compound & symmetry & case & experiment & theory & result \\
\hline
tetragonal CaO$_4$Ru & I4$_1$/a & - & - & SevenNet-0 (machine-learned potential) & lowest optical phonon at the zone centre (negative if imaginary) 111.2 cm⁻¹ \\
orthorhombic IrPtRhTi & Pmmm & under uniaxial strain of -1.5% in the [100] direction & - & DFT (PBEsol) & computed band gap 0.0 eV \\
monoclinic CsNa$_2$Sc$_3$Se$_6$ & Cm & - & - & AM05 & computed band gap 1.3 eV \\
tetragonal Ge$_4$Ta$_3$V$_4$W & I4mm & - & - & DFT (r2SCAN) & computed band gap 0.0 eV \\
Ta2V2WRu & P4mm & - & - & r2SCAN+SOC & volume 15 Å³ per atom \\
ZrAgZn4 & F-43m & - & - & hybrid DFT (HSE06) & density of states within about 0.2 eV of the Fermi level 0.498 states/eV per atom \\
rhombohedral O$_3$ScY & R-3 & in the unit cell of ScInO$_3$ & O3ScY (phase not stated): band gap 5.8 eV (film, co-sputtered on Ge) & optB86b-vdW & computed band gap 4.5 eV \\
tetragonal BiCsF$_4$Fr$_2$H$_2$ & I4/mmm & - & - & DFT (r2SCAN) & lowest optical phonon at the zone centre (negative if imaginary) -210.0 cm⁻¹; mean electronic relative permittivity 2.912; long-wavelength refractive index (mean over directions) 1.706; birefringence (extraordinary less ordinary index) 0.261 \\
Ni2CuSi & I4/mmm & - & - & DFT (PBEsol) & energy of formation -0.4 eV per atom \\
monoclinic RuBr$_3$ (ruthenium tribromide) & C2/m & - & - & PBE0 & net moment 0.2 μB per atom \\
triclinic GaZn$_3$ & P-1 & - & - & hybrid DFT (HSE06) & computed band gap 0.0 eV \\
monoclinic Ge$_4$O$_9$Sr & C2 & - & - & DFT (r2SCAN) & lowest optical phonon at the zone centre (negative if imaginary) 65.17 cm⁻¹; mean electronic relative permittivity 3.251; long-wavelength refractive index (mean over directions) 1.803 \\
tetragonal Au$_6$Cu & P4/mmm & - & - & DFT (PBEsol) & bulk modulus 151 GPa \\
hexagonal PPdSr & P6$_3$/mmc & - & - & LDA (VWN) & density of states within about 0.2 eV of the Fermi level 0.613 states/eV per atom \\
rhombohedral Br$_6$Ga$_2$Pb & R3 & - & - & r2SCANh & computed smallest direct gap 3.485 eV \\
cubic Co$_2$InTi & Fm-3m & in the unit cell of HfCo$_2$In & - & WC & net moment 0.3 μB per atom \\